Calculations on the fourth transition state in the aqueous cleavage of the Mo-O bond of MoO2(OH)-OMoO2OH (a cluster model of MoO3) by acetic acid (3 further explicit waters, etchant at 1 mol/L, a path on which the metal first binds the new group; at this point: Mo-O breaks) with ωB97M-V/SMD//B3LYP-D4 yield an intrinsic atomic orbital charge on the central Mo of 1.90 e and an intrinsic atomic orbital charge on the leaving O of -0.78 e.
Calculations on the second TS in the Mo-O bond-breaking reaction of the MoO3 model cluster MoO2(OH)-OMoO2OH with H2PO4⁻(aq) (3 further explicit waters, etchant at 1 mol/L, a path on which the metal first binds the new group; at this point: Mo-O breaks) with ωB97M-V/SMD//B3LYP-D4 (remark: the vibrations don't confirm a saddle) yield an intrinsic atomic orbital charge on the central Mo of 1.95 e and an intrinsic atomic orbital charge on the leaving O of -0.77 e.